Simulation summary

We ran PET-OMAD-S (machine-learned potential) on a neutral strontium-site vacancy in Ni$_2$SrAs$_2$ [I4/mmm] (25-atom cell, chemical potentials of the pure elements) and found that its E$_f$ is 3.33 eV.
When a neutral zinc-site vacancy in ordered Mg$_{0.6}$Zn$_{0.4}$O [C2/m] (cell size N$_{atoms}$ = 30) is calculated with PBEsol, the total spin moment m$_s$ of the cell is 1.909 Bohr magnetons and the maximum local spin moment is 0.196 Bohr magnetons.
We ran PBE+D3(BJ) on a two-dimensional (2D) nanosheet of SnZrSe$_2$Te$_2$ [Pm] (layer number N = 1) and found that its near-Fermi-level density of states (DOS, window half-width ≈ 0.2 eV) is 0.257 states/eV per atom.
We ran PBE+D4 on a (11-20) slab of wurtzite BP [P6$_3$mc] (14.4 Å slab) and found that its electron affinity (EA) is 4.48 eV.